DFT results

- NiO₄W (P2/c), at 300 K: r2SCAN+U Λ_median of heat-carrying phonons 38 nm, median speed of heat-carrying phonons 2.8 km s⁻¹, median lifetime of heat-carrying phonons 12 ps
- LaIrP (I41md): PBEsol with spin–orbit coupling superconducting energy gap 1.1 meV, superconducting gap spread 34 %, London penetration length 95 nm, SC coherence length (ξ) 32 nm, Sommerfeld constant γ including the electron-phonon factor (1 + λ) 8.3 mJ/(K² mol of formula units), spin-summed Fermi-level DOS 0.62 per eV per atom
- B₂Ca₂O₇Si (P4̄2₁m), at 300 K: DFT-r2SCAN cubic anharmonic force as a percentage of the harmonic force at classical thermal displacements 12, percent 4-phonon contribution to τ⁻¹ of heat-carrying phonons 4, coherence contribution to lattice thermal conductivity in percent 7
- AsInSeZn (R3m): DFT-HSE06 electronic contribution to the dielectric constant 8.32, refractive index (RI) 2.88, birefringence 0.077, below-gap reflectance 0.235, electronic polarizability volume 17.3 Å³ per formula unit
- antiperovskite CLa₃Pb: PBEsol with spin–orbit coupling maximum phonon energy 48 meV
- Ca2HfS4 (Cmmm), electrons: HSE06 with spin–orbit coupling Seebeck coefficient (1e+18 cm⁻³ doping, 600 K) -587 μV K⁻¹, Seebeck coefficient (1e+19 cm⁻³ doping, 600 K) -391 μV K⁻¹, Seebeck coefficient (1e+20 cm⁻³ doping, 600 K) -210 μV K⁻¹, Seebeck coefficient (1e+21 cm⁻³ doping, 600 K) -83 μV K⁻¹
- Al₂S₃ (R3̄c), n-type carriers: r2SCAN with spin–orbit coupling Seebeck coefficient (1e+18 cm⁻³ doping, 300 K) -461 μV K⁻¹, Seebeck coefficient (1e+19 cm⁻³ doping, 300 K) -266 μV K⁻¹, Seebeck coefficient (1e+20 cm⁻³ doping, 300 K) -100 μV K⁻¹, Seebeck coefficient (1e+21 cm⁻³ doping, 300 K) -30 μV K⁻¹
- AsCu₃SSe₃ (Cm), at 300 K: DFT-r2SCAN phonon frequency at which cumulative κ_lat reaches 50% of the total 33 cm-1, phonon frequency at which cumulative κ_lat reaches 90% of the total 77 cm-1